Calculated properties

Within RPBE on rescaled r²SCAN geometries, Cl in an interstitial position (Cl_{i}) in TaN (tantalum(III) nitride) (P-62m) (most stable site, Cl taken from HCl with release of H2) (remark: not checked against measurements; the small cell strains the interstitial, raising its energy) is found to have a heat of solution without zero-point correction of 7.72 eV and an E_sol incl. r2SCAN ZPE of 7.75 eV.
Within HSE06 on r²SCAN geometries, an interstitial Mo in organosilicate glass (SiCOH) with CH2 making up a quarter of the inter-silicon bridges (charge +1, Fermi level at mid-gap, mean over cells' lowest sites) (remark: not checked against measurements; the glass is a bond-switching model) is found to have a solution energy with a gas-phase Mo atom as reference of -0.88 eV.
P bound to a monovacancy in Ru (elemental ruthenium) (P63/mmc) (P next to 12 Ru, including the vacancy's formation, P taken from PH3 with release of H2) was studied in PBEsol on rescaled r²SCAN geometries (remark: not checked against measurements), where its heat of solution without zero-point correction equals 0.07 eV and its E_sol incl. r2SCAN ZPE equals -0.14 eV.
Within r²SCAN on r²SCAN+rVV10 geometries, one H2 molecule in hydrogenated a-C containing 36 atom % H (C96H54 supercell) (at one cell's lowest site, centred 2.39 Å from the nearest atom of the undisturbed glass, closest contact H to H 2.29 Å) (remark: not checked against measurements; the glass is a bond-switching model) is found to have a solution energy E_sol (gas-phase reference, negative = bound) of 0.06 eV.
Within DD-PBE0 on r²SCAN geometries, an extra Mo atom in amorphous SiBCN with 8% H (charge +1, Fermi level at mid-gap, mean over cells' lowest sites) (remark: not checked against measurements; the glass is a bond-switching model; the guest binds to a flaw of the glass in some cells; the glass settled further in some cells; this method may prefer other sites) is found to have a solution energy with a gas-phase Mo atom as reference of -4.27 eV.
a single interstitial Ag atom in a-As2Se3 (charge 0, mean over cells' lowest sites) was studied in PBEsol on r²SCAN geometries (remark: not checked against measurements; a learned potential made the glass; charge or spin leaves the guest in some cells; the guest binds to a flaw of the glass in some cells), where its insertion energy relative to bulk Ag equals 0.27 eV and its solution energy with a gas-phase Ag atom as reference equals -2.82 eV.
O in an interstitial position (O_{i}) in Al (aluminium) (Fm-3m) (most stable site, O next to 4 Al, O taken from O2 gas) was studied in PBEsol on rescaled r²SCAN geometries (remark: the same calculation in r2SCAN missed its lab check on heats of solution), where its heat of solution without zero-point correction equals -3.47 eV and its E_sol incl. r2SCAN ZPE equals -3.43 eV.
a single interstitial Ge atom in a-Si3N4 (charge +4, Fermi level at mid-gap, mean over cells' lowest sites) was studied in HSE06 on r²SCAN geometries (remark: not checked against measurements; a learned potential made the glass; the guest binds to a flaw of the glass in some cells), where its solution energy with a gas-phase Ge atom as reference equals 2.51 eV.
Within r2SCAN meta-GGA, Cl bound to the Ni vacancy in NiSi (nickel monosilicide) (Pnma) (Cl next to 5 Ni and 1 Si, one Si atom moved from its own site to a site of Ni, including the vacancy's formation, Cl taken from Cl2 gas, removed Ni referred to the pure element) (remark: not checked against measurements) is found to have a heat of solution without zero-point correction of 4.67 eV and a heat of solution with zero-point correction of 4.70 eV.
Within PBEsol on r²SCAN geometries, Al at the vanadium position (Al_{V}) in V2N (divanadium nitride) (P-31m) (rich limits set by the pure elements or spontaneous vacancies, ignoring other compounds) (remark: not checked against measurements) is found to have a defect formation energy of dissolved Al, V-rich chemical potentials, bulk Al reference of 1.28 eV and a defect formation energy of dissolved Al, N-rich chemical potentials, bulk Al reference of -0.40 eV.
Within r²SCAN+rVV10, one Ar atom in borosilicate glass (Si30B8O72 model, Si:B = 15:4) (at one cell's lowest site, centred 3.3 Å from the nearest atom of the undisturbed glass, closest contact Ar to B 3.33 Å) (remark: not checked against measurements; the glass is a bond-switching model) is found to have a solution energy E_sol (gas-phase reference, negative = bound) of -0.27 eV and a ZPE term in the dissolution energy of 0.01 eV.
N bound to the Al vacancy in RuAl (ruthenium monoaluminide) (Pm-3m) (N next to 1 Al and 4 Ru, one Ru atom moved from its own site to a site of Al, including the vacancy's formation, N taken from NH3 with release of H2, removed Al referred to the pure element) was studied in r2SCAN meta-GGA (remark: not checked against measurements), where its heat of solution without zero-point correction equals 4.78 eV and its heat of solution with zero-point correction equals 4.38 eV.
a single interstitial Be atom in a-Si3N4 (charge +1, Fermi level at mid-gap, mean over cells' lowest sites) was studied in r2SCAN meta-GGA (remark: not checked against measurements; a learned potential made the glass; the guest binds to a flaw of the glass in some cells; charge or spin leaves the guest in some cells), where its insertion energy relative to bulk Be equals -0.28 eV and its solution energy with a gas-phase Be atom as reference equals -4.07 eV.
One Ar atom in Si28B6P4O75 glass (a borophosphosilicate with Si, B and P in the atomic proportions 14:3:2) (at one cell's lowest site, centred 2.93 Å from the nearest atom of the undisturbed glass, closest contact Ar to O 3.09 Å) was studied in r²SCAN+rVV10 (remark: not checked against measurements; the glass is a bond-switching model), where its solution energy E_sol (gas-phase reference, negative = bound) equals -0.18 eV and its ZPE term in the dissolution energy equals 0.01 eV.
Within rev-vdW-DF2 on r²SCAN+rVV10 geometries, one Ar atom in SiO2 glass (at one cell's lowest site, centred 3.38 Å from the nearest atom of the undisturbed glass, closest contact Ar to O 3.40 Å) (remark: not checked against measurements; a learned potential made the glass) is found to have a solution energy E_sol (gas-phase reference, negative = bound) of -0.22 eV.
Mg in an interstitial position (Mg_{i}) in WC (tungsten monocarbide) (P-6m2) was studied in r2SCAN meta-GGA (remark: not checked against measurements), where its E_sol(Mg) vs. bulk Mg equals 8.83 eV.